Formula  Symmetry  Case  Theory  Remark  Energy of formation [eV/atom]  measured
DyEu2In3Pb2  Cmcm, #63  -  PBE+U  -  -0.44  -
HfZr3C4  C2/m  -  PBE  -  -0.95  -
ZrMoN2  P-6m2, #187  -  SCAN  -  -1.03  -
SnO2  R32  -  PBE  -  -1.28  SnO2 (P42/mnm): formation enthalpy -577.6 kJ/mol, or -1.995 eV/atom (298 K)
Sn2ScTaO6  Amm2  -  MACE-MPA-0 (machine-learned potential)  -  -2.48  -
SmYO2F2  R3m, #160  -  SevenNet-0 (machine-learned potential)  -  -3.84  -
Ag3SnP7  P2_1/m, #11  -  r2SCAN  -  -0.09  -
hexagonal CdTe  -  initialized in the wurtzite phase  r²SCAN+D3(BJ)  -  -0.52  CdTe (F-43m): formation enthalpy -92 kJ/mol, or -0.477 eV/atom (298 K)
Ti3W2Al11  P4mm, #99  -  PBE  -  -0.28  -
ScIn2BN4  P3m1, #156  -  PBE  doubtful: it includes the strain energy of another functional's geometry  -0.38  -
Cu3Ge  Pm-3m, #221  -  LDA  -  -0.01  -
Pb2TiTaO6  P4/mmm, #123  -  SevenNet-0 (machine-learned potential)  -  -2.24  -